DFT results

K2MgCrF6 (I4/mmm, no. 139) | LDA (remark: doubtful: it includes the strain energy of another functional's geometry) | mixing enthalpy with respect to C2/m KCrF3 and C2/m KMgF3 23.40 meV/atom